## Mg3S2O10H2 (P43212, No. 96)
r²SCAN results
shear modulus: 42 GPa
Young's modulus: 108 GPa

## Ni3PtZn4 (Pmmm)
r²SCAN results
shear modulus: 70 GPa
Young's modulus: 186 GPa

## MgH2 (Pa-3)
r²SCAN results
shear modulus: 42 GPa
Young's modulus: 102 GPa

## MnCoRbO4 (P21/m, No. 11)
r2SCAN+U results
shear modulus: 43 GPa
Young's modulus: 112 GPa